DFT results

Crystal, Space group, Case, Theory, Remark, Energy of substitution [eV]
Hf5TiN6, R32, "Zr substituting for Hf (site 1 of 2), 1 in 20", DFT-PBEsol, -, 0.0
MoSi2, Pnma, "arsenic at the silicon position (AsSi) (10-fold site), substituted fraction x = 1/16", vdW-DF2, -, 0.6
SSeTeZn3, Imm2, "phosphorus at the selenium position (PSe), substituted fraction x = 1/5", r²SCAN+D4, -, 1.9
Cs2ZnP2Se6, P-1, "Cl substituting for Se (site 1 of 6), 1 in 24", DFT-PBEsol, -, -0.3
InLaPdPt, R3m, "silver at the indium position (AgIn), substituted fraction x = 1/8", DFT-r2SCAN, -, 0.9
Hf3Ta2NbC6, P-1, "P substituting for C (next to 3 Hf, 2 Nb and 1 Ta), 1 in 12", OFR2, doubtful: it includes the strain energy of another functional's geometry, 1.5
AlMg5Pt6, Immm, "nickel at the platinum position (NiPt) (13-fold site), substituted fraction x = 1/12", rMS-RPBEl, doubtful: it includes the strain energy of another functional's geometry, 1.3
AlAu2Zr3, Fd-3m, "molybdenum at the zirconium position (MoZr), substituted fraction x = 1/12", r²SCAN+D3(BJ)-ATM, -, 1.3
GeSi7, R3m, "indium at the silicon position (InSi) (site 12 of 14), substituted fraction x = 1/42", DFT (LDA), doubtful: it includes the strain energy of another functional's geometry, 1.2
Pt4SSe5Te2, P3m1, "As substituting for Te (site 1 of 2), 1 in 6", HSE06+D3(BJ), doubtful: it includes the strain energy of another functional's geometry, 0.0
B2 CoGa, Pm-3m, "tin at the cobalt position (SnCo), substituted fraction x = 1/16", DFT-r2SCAN, -, 2.7
Se4Ti5, I4/m, "ruthenium at the titanium position (RuTi) (7-fold site), substituted fraction x = 1/15", PET-OMat-S (machine-learned potential), -, 1.5
SnSb2Te4, R-3m, "Ag substituting for Sb, 1 in 8", DFT (LDA), doubtful: it includes the strain energy of another functional's geometry, 0.5
full-Heusler MgPd2Sb, -, "bismuth at the antimony position (BiSb), substituted fraction x = 1/8", r²SCAN+rVV10+SOC, -, 0.7
Al2LaMgPt4, R-3m, "gallium at the aluminum position (GaAl), substituted fraction x = 1/8", r²SCAN+SOC, doubtful: it includes the strain energy of another functional's geometry, 0.7
AlAs3In5N3, Cm, "selenium at the arsenic position (SeAs) (site 2 of 3), substituted fraction x = 1/9", DFT-HSE06, -, -0.5
BiIn4Te2, I41/amd, "chlorine at the tellurium position (ClTe), substituted fraction x = 1/8", DFT (LDA), -, -0.9
GdO4Ta, P2/c, "tin at the tantalum position (SnTa), substituted fraction x = 1/4", DFT-PBEsol, -, 6.7
Ba5Bi2OSe, P4/mmm, "antimony at the selenium position (SbSe), substituted fraction x = 1/4", mBEEF, doubtful: it includes the strain energy of another functional's geometry, 2.4
Ag2CuPSe4, I-4, "arsenic at the phosphorus position (AsP), substituted fraction x = 1/5", optB88-vdW, doubtful: it includes the strain energy of another functional's geometry, 0.3
chalcopyrite AlCuTe2, -, "gallium at the copper position (GaCu), substituted fraction x = 1/10", DFT-r2SCAN, -, 1.5
Ga6AsSb5, R3, "Al substituting for Ga (site 4 of 4), 1 in 12", DFT-HSE06, doubtful: it includes the strain energy of another functional's geometry, 0.0
Ge2HfN8Si3, R-3m, "aluminum at the silicon position (AlSi), substituted fraction x = 1/6", BEEF-vdW, doubtful: it includes the strain energy of another functional's geometry, 0.4
Ag2MgSe4Sn, I-4, "gallium at the tin position (GaSn), substituted fraction x = 1/4", DFT-HSE06, doubtful: it includes the strain energy of another functional's geometry, 0.4